DFT results

Task: estimate the transition-state theory on HSE06-D3(BJ)//r2SCAN+rVV10 with a ωB97M-V cluster correction result for the etch step (*NH)(*O)2SiF + CH3F(g) → (*NH)(*O)SiF2 + *OCH3 (CH3F breaking the Si-O back bond; NH in place of one of the site's O neighbours) on α-cristobalite SiO2(101) surface with 4.9 single silanols/nm² (simulation cell of 1.63 nm²) (remark: r2SCAN+rVV10 missed its lab check on barriers).
Answer: log₁₀ of the barrier-crossing rate (s⁻¹ per free site) from the gas phase at 25 °C and 1 Torr -50.3, log₁₀ of the barrier-crossing rate (s⁻¹ per free site) from the gas phase at 250 °C and 1 Torr -28.2, log₁₀ of the barrier-crossing rate (s⁻¹ per free site) from the gas phase at 600 °C and 1 Torr -16.2, log10 of the rate constant in s⁻¹ for reaction from the adsorbed state at 25 °C -46.4, log10 of the rate constant in s⁻¹ for reaction from the adsorbed state at 250 °C -21.8 and log10 of the rate constant in s⁻¹ for reaction from the adsorbed state at 600 °C -8.7